Computed values

HSE06-D3(BJ)//r2SCAN+rVV10 run on Si(001)-(2×1) with SB steps having rebonded edges and H passivation away from the reaction site, reaction SiH3Cl(g) → SiH3* + Cl* (dissociative adsorption) at the two atoms of the upper terrace's last dimer (bare Si and bare Si), 4.73 nm² cell (remark: not checked against measurements) finished: reactant adsorption energy (negative if bound) = -0.40 eV, reaction energy relative to the separated reactants = -2.45 eV
rev-vdW-DF2//r2SCAN+rVV10 run on α-cristobalite SiO2(101) surface with a single-silanol density of 4.9 nm⁻², reaction B-O-H* + HfCl4 → B-O-HfCl3* + HCl (next cycle's ligand exchange; following O-H* + BCl3 → O-BCl2* + HCl and then O-BCl2* + H2O → O-BCl(OH)* + HCl and then O-BCl(OH)* + H2O → O-B(OH)2* + HCl; the grafted B is bonded to one O of the surface), 1.63 nm² cell (remark: not checked against measurements) finished: reactant adsorption energy (negative if bound) = -0.86 eV, energy of the separated products relative to the separated reactants = -0.02 eV, overall reaction energy at the best site found, separated reactants to separated products = -0.21 eV, energy of reaction from isolated reactants to adsorbed products, before any product desorbs = -0.50 eV, E_des (product) = 0.48 eV